Simulation summary

Formula & System & Method & Remark & Distance from Ga to its nearest bonded Cl neighbour [angstrom] & Ga-Cl bond length (max) [angstrom] & d(Ga–O_surf) [angstrom] & Δz above the uppermost heavy atom of the adsorbate-free surface [angstrom] \\
\hline
Ir(111), with a quarter layer of O in fcc hollows (2×2) & Ga atom (bonded to 3 Cl, and to O of the surface) of intact adsorbed GaCl3, coverage 0.98 per nm² & r²SCAN+rVV10 & at best metastable, as a reacted form is lower & 2.12 & 2.30 & 1.90 & 1.9 \\